Computed values

Sr6ZnBi2(10-10) surface [No. 189], 15.3 Å film by MACE-MPA-0 (machine-learned potential) => specific surface energy 0.34 J/m²